zinc-blende GaSb, Ta$_{Ga}$, 12.5% Ta
functional: MS0
calculated occupied-unoccupied gap: 0.000 eV

triclinic Pb$_{3}$SnSe$_{4}$ (space group P-1), Sn$_{Se}$ (q = 0) (next to 5 Pb and 1 Sn), 32-atom cell
functional: PBEsol
calculated occupied-unoccupied gap: 0.000 eV

trigonal Pb$_{2}$Bi$_{2}$S$_{3}$Po$_{2}$ (space group P-3m1), H$_{i}$ (q = 0), 36-atom cell
functional: vdW-DF-C09
remark: doubtful: the moment doesn't fit the electron count, so bands are partly filled on this k-mesh
calculated occupied-unoccupied gap: 0.000 eV

monoclinic Tl$_{2}$Cu$_{2}$ZrS$_{4}$ (space group C2/m), S$_{Cu}$ (q = 0), 27-atom cell
functional: HISS
calculated occupied-unoccupied gap: 0.000 eV

Ru2As3P (space group Pm), Re substituting for Ru (next to 5 As and 1 P), 1 in 8
functional: HSE06
calculated occupied-unoccupied gap: 0.279 eV
total magnetization of the cell: 1 μB
maximum spin magnetic moment on a single atom: 0.645 μB

CdZn7S8 (space group Pm), As substituting for S (site 6 of 8), 1 in 16
functional: DD-PBE0
calculated occupied-unoccupied gap: 0.000 eV

orthorhombic SiSe$_{2}$ (space group Ibam), Mo$_{Si}$, 1 in 12
functional: HSE06+D3(BJ)
calculated occupied-unoccupied gap: 1.471 eV

wolframite-type GaTaO$_{4}$, Lu$_{Ta}$, 1 in 8
functional: r2SCAN50
calculated occupied-unoccupied gap: 6.139 eV
total magnetization of the cell: 2 μB
maximum spin magnetic moment on a single atom: 0.828 μB

tetragonal Zr$_{3}$GeO$_{8}$ (space group I-42m), Re$_{Zr}$ (4-fold site), 8.33% Re
functional: DD-r2SCANH
calculated occupied-unoccupied gap: 2.464 eV
total magnetization of the cell: 1 μB

monoclinic Ba$_{2}$ThCu$_{2}$S$_{5}$ (space group C2/m), S$_{Cu}$ (q = 0), 30-atom cell
functional: DSH
calculated occupied-unoccupied gap: 1.838 eV
total magnetization of the cell: 1 μB
maximum spin magnetic moment on a single atom: 0.777 μB

CdHg2SSe2 (space group Cm), Te substituting for S, 1 in 6
functional: r2SCAN
calculated occupied-unoccupied gap: 0.044 eV

orthorhombic GaAl$_{3}$N$_{3}$P (space group Amm2), N$_{P}$ (q = 0), 64-atom cell
functional: LDA
calculated occupied-unoccupied gap: 0.000 eV

orthorhombic Rb$_{2}$Ag$_{2}$HfS$_{4}$ (space group C222), Sr$_{Rb}$, 1 in 8
functional: HSE06
calculated occupied-unoccupied gap: 0.000 eV

α-GeSe (space group Pnma), Nb$_{Ge}$, 25% Nb
functional: HSE06
remark: doubtful: a missing or small moment may come from starting with too little spin, or none
calculated occupied-unoccupied gap: 0.000 eV

CdI2-type NiO$_{2}$, Zn$_{Ni}$, 5.56% Zn
functional: HSE06+D3(BJ)
calculated occupied-unoccupied gap: 1.101 eV
total magnetization of the cell: 2 μB
maximum spin magnetic moment on a single atom: 0.323 μB

cubic Mg$_{2}$Si (space group Fm-3m), Ir$_{Mg}$, 1 in 32
functional: HSE06
remark: doubtful: a hybrid seldom loses a moment, so this one has probably kept a false state from its start
calculated occupied-unoccupied gap: 0.000 eV
total magnetization of the cell: 0.000 μB
maximum spin magnetic moment on a single atom: 0.000 μB